formula, space group, system, method, result
SiGe, Pmma, 2:2 superlattice, PBE, average nearest-neighbor distance around Ge (CN = 4) 2.444 Å
TaS₂, -, two-dimensional crystal, optB86b-vdW, work function φ 6.1 eV
TaNbN₂, P321, -, PBEsol, density of states within about 0.4 eV of the Fermi energy 0.122 states/eV per atom
La₂Pt₄AlGeSi₂, P4mm, 1:1 superlattice, LDA, density of states within about 0.4 eV of the Fermi energy 0.528 states/eV per atom
Cu₃TeSe, Pm, 2:2 superlattice, PBEsol, ΔHf -0.1 eV per atom
Mn6AgZnC2, P4/mmm, -, PET-OMat-S (machine-learned potential), C44 59.50 GPa; highest Γ-point phonon frequency of the simulation cell 658.3 cm^-1
Zn4S3Se, Cm, -, r²SCAN, hole effective mass (harmonic mean over directions) 0.396 m_0
BaSrCl₄, P4/mmm, 1:1 superlattice, PET-MAD-S 1.6 (machine-learned potential), ΔHf -2.9 eV per atom